DFT results

crystal  space group  functional  result
Sn2WMoS8  P3m1  r²SCAN+rVV10  lowest zone-centre optic mode frequency (negative when imaginary) -35.19 cm-1
MoCuNi2  Pmm2  HSE06  density of electronic states g(E) within roughly 0.2 eV on either side of the Fermi level 0.602 states/eV per atom; mean carrier speed at the Fermi energy 3.965 10⁵ m/s
Ag3Co4Si4  I-43m  PBEsol  density of electronic states g(E) within roughly 0.4 eV on either side of the Fermi level 0.577 states/eV per atom; elastic constant C11 186.3 GPa; elastic constant C12 126.7 GPa; elastic constant C44 -6.56 GPa
HfZrB4  P6/mmm  r2SCAN  density of electronic states g(E) within roughly 0.2 eV on either side of the Fermi level 0.104 states/eV per atom; free-carrier plasma energy averaged over all directions 4.608 eV; ab-plane unscreened plasma frequency 4.743 eV; Drude plasma frequency for light polarized along c 4.326 eV; mean ρ0 × λ over crystal directions 22.65 10⁻¹⁶ Ω m²; basal-plane ρλ 21.31 10⁻¹⁶ Ω m²